Simulation summary

Crystal, Symmetry, System, Method, Remark, Result
beta-gallium(III) oxide, No. 12, "C-Si pair (C_O–Si_Ga), charge state 0, S = 1/2, at the Ga site coordinated by 4 O (mean bond length 1.84 Å) and the O site coordinated by 3 Ga (mean bond length 1.87 Å), approximately C1 symmetry", HSE, -, integrated spin density summed over all C sites 0.80 electrons; integrated spin density summed over all Ga sites 0.01 electrons; integrated spin density summed over all O sites 0.16 electrons; integrated spin density summed over all Si sites 0.03 electrons
3C-SiC, F-43m, "W on Si's site, 3C polytype, charge 0, spin 1, about Td symmetry", DD-PBE0 on HSE06 geometries, -, integrated spin density summed over all C sites 0.29 electrons; integrated spin density summed over all Si sites 0.33 electrons; integrated spin density summed over all W sites 1.38 electrons
monoclinic hafnia, No. 14, "C-La pair (C_O–La_Hf), defect charge 0, S = 1/2, O position (4 × Hf, d_avg = 2.20 Å), ~C1 point symmetry", DD-PBE0 on HSE06 geometries, -, integrated spin density summed over all C sites 0.59 electrons; integrated spin density summed over all Hf sites 0.08 electrons; integrated spin density summed over all La sites 0.03 electrons; integrated spin density summed over all O sites 0.30 electrons
beta-silicon nitride, -, "C-Ti pair (C_Si–Ti_Si), -1 charge state, S = 1/2, symmetry close to Cs", r2SCAN on HSE06 geometries, -, integrated spin density summed over all C sites 0.01 electrons; integrated spin density summed over all N sites 0.09 electrons; integrated spin density summed over all Si sites 0.06 electrons; integrated spin density summed over all Ti sites 0.84 electrons
cubic carbon, No. 227, "Zr on a lattice site, +1 charge state, S = 1/2, symmetry close to Cs", PBEsol on HSE06 geometries, -, integrated spin density summed over all C sites 0.84 electrons; integrated spin density summed over all Zr sites 0.16 electrons
HfZrO4, Pc, "C on O's site next to Ti on Hf's site, polar orthorhombic phase, Hf and Zr in alternate (001) planes, charge -1, spin 1/2, on the O site with 2 Hf and 1 Zr at a mean 2.11 Å, about C1 symmetry", HSE, this charge is never the stable one, integrated spin density summed over all C sites 0.68 electrons; integrated spin density summed over all Hf sites 0.01 electrons; integrated spin density summed over all O sites 0.20 electrons; integrated spin density summed over all Ti sites 0.09 electrons; integrated spin density summed over all Zr sites 0.02 electrons
diamond-cubic germanium, No. 227, "C interstitial defect, expt. lattice, defect charge +1, total spin 1/2, symmetry ≈ C2v", DD-PBE0 on HSE06 geometries, -, integrated spin density summed over all C sites 0.59 electrons; integrated spin density summed over all Ge sites 0.41 electrons